Computed values

Within DFT (PBEsol), B12 P1 Sb1 in R3m is found to have a static relative permittivity of 8.5. Bi2 Sb4 Se3 Te6 in P3m1 was studied in HSE06+D3(BJ), where its theoretical width of the largest electronic gap close to E_F equals 0.410 eV and its theoretical gap between the highest occupied and lowest unoccupied levels equals 0.410 eV.